Computed values

With PBEsol+DMFT, we obtain for a neutral chromium-on-tellurium antisite in CrNi3Te4 (space group P-43m, No. 215) (32-atom cell) a max. long-lived d moment (PM state) of 4.640 μB and a largest equal-time local magnetic moment of any d shell of 4.684 μB.
Calculations on MnB2TiO6 (space group R-3) with PBEsol+DMFT yield a max. long-lived d moment (PM state) of 4.850 μB and a largest equal-time local magnetic moment of any d shell of 4.865 μB.
With PBEsol+DMFT, we obtain for a substitutional tellurium impurity at the antimony site in Mn2Sb2Sr (space group P-3m1, No. 164) (1 in 12) a max. long-lived d moment (PM state) of 4.742 μB and a largest equal-time local magnetic moment of any d shell of 4.771 μB.
Calculations on MgRh3In2 (space group P-3m1) with PBEsol+DMFT yield a max. long-lived d moment (PM state) of 0.038 μB, a largest equal-time local magnetic moment of any d shell of 1.113 μB and a QP mass enhancement of 1.131.
Calculations on Ti2Co4Al3 (space group P-3m1) with PBEsol+DMFT yield a max. long-lived d moment (PM state) of 0.341 μB and a largest equal-time local magnetic moment of any d shell of 1.592 μB.
Calculations on a substitutional manganese impurity at the silicon site in cadmium silicon phosphide chalcopyrite (1 in 10) with PBEsol+DMFT yield a max. long-lived d moment (PM state) of 3.572 μB and a largest equal-time local magnetic moment of any d shell of 3.790 μB.
With PBEsol+DMFT, we obtain for Co4Rh3 (space group R-3m, No. 166) a max. long-lived d moment (PM state) of 0.916 μB, a largest equal-time local magnetic moment of any d shell of 1.702 μB and a QP mass enhancement of 2.158.
With PBEsol+DMFT, we obtain for a substitutional nickel impurity at the cobalt site (next to 4 Al, 4 Co and 4 W) in Al3Co3TiW (space group P-4m2, No. 115) (1 in 12) a max. long-lived d moment (PM state) of 0.412 μB and a largest equal-time local magnetic moment of any d shell of 1.651 μB.
With PBEsol+DMFT, we obtain for a substitutional aluminum impurity at the manganese site in MnNa2Se4Sn (space group I-4, No. 82) (1 in 4) a max. long-lived d moment (PM state) of 4.794 μB and a largest equal-time local magnetic moment of any d shell of 4.816 μB.
Calculations on a substitutional sulfur impurity at the oxygen site (site 1 of 2) in Ba2CaO6Ru (space group I4/m, No. 87) (8.33% S) with PBEsol+DMFT (remark: not the ground state) yield a max. long-lived d moment (PM state) of 1.942 μB and a largest equal-time local magnetic moment of any d shell of 2.373 μB.
With PBEsol+DMFT, we obtain for a substitutional nitrogen impurity at the oxygen site (next to 2 Ti and 1 W) in O4TiW (space group I-4m2, No. 119) (12.5% N) a max. long-lived d moment (PM state) of 0.000 μB and a largest equal-time local magnetic moment of any d shell of 1.256 μB.
With PBEsol+DMFT, we obtain for Fe3Ge (space group Fm-3m) a max. long-lived d moment (PM state) of 2.408 μB and a largest equal-time local magnetic moment of any d shell of 2.648 μB.
Calculations on Fe2Ni7Pt2 (space group C2/m, No. 12) with PBEsol+DMFT yield a max. long-lived d moment (PM state) of 2.455 μB and a largest equal-time local magnetic moment of any d shell of 2.717 μB.
Calculations on the (110) surface plane of Cr2MoW3 (space group P4/mmm, No. 123) (8.6 Å film) with PBEsol+DMFT yield a max. long-lived d moment (PM state) of 0.407 μB, a largest equal-time local magnetic moment of any d shell of 2.026 μB and a QP mass enhancement of 1.194.
Calculations on Sr2NiSbO6 (space group Fm-3m) with PBEsol+DMFT yield a max. long-lived d moment (PM state) of 0.631 μB, a largest equal-time local magnetic moment of any d shell of 1.365 μB and a QP mass enhancement of 2.340.
With PBEsol+DMFT, we obtain for La2CoCuO6 (space group R-3) a max. long-lived d moment (PM state) of 1.059 μB and a largest equal-time local magnetic moment of any d shell of 1.571 μB.
With PBEsol+DMFT, we obtain for a substitutional tungsten impurity at the vanadium site in AgO7ScV2 (space group C2, No. 5) (1 in 6) a max. long-lived d moment (PM state) of 0.933 μB and a largest equal-time local magnetic moment of any d shell of 1.595 μB.
Calculations on Fe13Ir3 (space group P4/mmm, No. 123) with PBEsol+DMFT yield a max. long-lived d moment (PM state) of 2.325 μB and a largest equal-time local magnetic moment of any d shell of 2.635 μB.
Calculations on Al4Co2Sc3 (space group P-6, No. 174) with PBEsol+DMFT yield a max. long-lived d moment (PM state) of 0.354 μB and a largest equal-time local magnetic moment of any d shell of 1.415 μB.
Calculations on the (11-20) surface of Co3Zn (space group R-3m) (3.8 Å film) with PBEsol+DMFT yield a max. long-lived d moment (PM state) of 1.297 μB, a largest equal-time local magnetic moment of any d shell of 1.766 μB and a QP mass enhancement of 3.177.
Calculations on a substitutional carbon impurity at the nitrogen site (site 3 of 4) in Al2N6NbW3 (space group R3, No. 146) (16.7% C) with PBEsol+DMFT yield a max. long-lived d moment (PM state) of 0.038 μB and a largest equal-time local magnetic moment of any d shell of 1.575 μB.
With PBEsol+DMFT, we obtain for ScCoNiGa (space group F-43m) a max. long-lived d moment (PM state) of 0.494 μB and a largest equal-time local magnetic moment of any d shell of 1.465 μB.
With PBEsol+DMFT, we obtain for Cu7FeIn2Mg2 (space group Pm, No. 6) (far pair) a max. long-lived d moment (PM state) of 2.292 μB and a largest equal-time local magnetic moment of any d shell of 2.533 μB.
With PBEsol+DMFT, we obtain for Co4Cu3Ru (space group Pmmm, No. 47) a max. long-lived d moment (PM state) of 0.990 μB, a largest equal-time local magnetic moment of any d shell of 1.661 μB and a QP mass enhancement of 2.531.
Calculations on a neutral titanium-on-tantalum antisite (site 1 of 2) in C8NbTa3Ti4 (space group P-1, No. 2) (32-atom cell) with PBEsol+DMFT yield a max. long-lived d moment (PM state) of 0.078 μB and a largest equal-time local magnetic moment of any d shell of 1.647 μB.
With PBEsol+DMFT, we obtain for Ga2Ti2W (space group P4/mbm, No. 127) a max. long-lived d moment (PM state) of 0.090 μB, a largest equal-time local magnetic moment of any d shell of 1.608 μB and a QP mass enhancement of 1.099.
Calculations on a neutral antimony vacancy defect (site 1 of 3) in La2MgNi3Sb4 (space group P-4m2, No. 115) (30-atom cell) with PBEsol+DMFT yield a max. long-lived d moment (PM state) of 0.090 μB and a largest equal-time local magnetic moment of any d shell of 0.948 μB.
Calculations on CoPdNi3 (space group Cm) with PBEsol+DMFT yield a max. long-lived d moment (PM state) of 1.575 μB, a largest equal-time local magnetic moment of any d shell of 1.867 μB and a QP mass enhancement of 3.384.
With PBEsol+DMFT, we obtain for a neutral tin-on-cobalt antisite in CoFe2Sn (space group F-43m, No. 216) (32-atom cell) a max. long-lived d moment (PM state) of 2.494 μB and a largest equal-time local magnetic moment of any d shell of 2.701 μB.
With PBEsol+DMFT, we obtain for a substitutional cadmium impurity at the mercury site in Hg2NiO6Te (space group R-3, No. 148) (1 in 8) (remark: not the ground state) a max. long-lived d moment (PM state) of 1.865 μB and a largest equal-time local magnetic moment of any d shell of 1.904 μB.
Calculations on pyrite-type palladium pernitride with PBEsol+DMFT yield a max. long-lived d moment (PM state) of 0.031 μB and a largest equal-time local magnetic moment of any d shell of 0.926 μB.
With PBEsol+DMFT, we obtain for the (0001) surface of Rh2Pt (space group P-3m1) (6.6 Å film) a max. long-lived d moment (PM state) of 0.292 μB, a largest equal-time local magnetic moment of any d shell of 1.343 μB and a QP mass enhancement of 1.303.